First-principles data

With PBE+D3(BJ), we obtain for NaAgO in P42/mmc a calculated band gap of 0.0 eV.
With LAK, we obtain for V3Se4 in C2/m, #12 (spins ferromagnetic) a density of states within about 0.4 eV of the Fermi level of 0.388 states/eV per atom, a spin polarisation near the Fermi level of 34.14 % and a largest spin moment on one atom of 1.995 μB.